According to MACE-MPA-0 (machine-learned potential), KRb3Cd4Cl12 in Im-3m (remark: doubtful: the cell and its end members may not have kept one structure) has an alloy formation enthalpy from the Pm-3m parent compounds RbCdCl<sub>3</sub> and KCdCl<sub>3</sub> of -0.158 meV atom⁻¹.